Q: What does r2SCAN give for Ir3 Li1 (P63/mmc)?
A: The calculated band gap Eg is 0.00 eV.

Q: What does r2SCAN give for magnesium nitride chloride (R-3m)?
A: The calculated band gap Eg is 3.12 eV.

Task: estimate the HSE06 result for Ag1 As1 In2 Se2 (Cm).
Answer: calculated band gap Eg 0.59 eV

Task: estimate the HSE06 result for Tl2HgSnS4 (I-42m).
Answer: calculated band gap Eg 1.60 eV

Q: What does HSE06 give for cadmium polonide (F-43m) (remark: without spin-orbit coupling)?
A: The calculated band gap Eg is 0.18 eV.

Experiment gives ZnO (P63mc) a band gap of 3.4 eV (0 K).
Q: What does r2SCAN+rVV10 give for wurtzite zinc monoxide?
A: The calculated band gap Eg is 1.19 eV.

Q: What does HSE06 give for Cd1 Cr2 Te4 (Fd-3m)?
A: The calculated band gap Eg is 0.38 eV.

Task: estimate the HSE06 result for O4 Ti1 V1 (C2221).
Answer: calculated band gap Eg 2.21 eV

Task: estimate the HSE06 result for CaO2 (I4/mmm).
Answer: calculated band gap Eg 5.04 eV

Task: estimate the HSE06 result for Ca2 O8 Zr3 (C2/m).
Answer: calculated band gap Eg 5.40 eV

Task: estimate the HSE06 result for Ba1 O5 Sr4 (C2/m).
Answer: calculated band gap Eg 4.39 eV

Task: estimate the r2SCAN result for Li6Zr2O7 (C2/c).
Answer: calculated band gap Eg 4.63 eV